According to r²SCAN, Ge1 Ti2 (P63/mmc) has a shear modulus of 83 GPa and a Young's modulus of 207 GPa.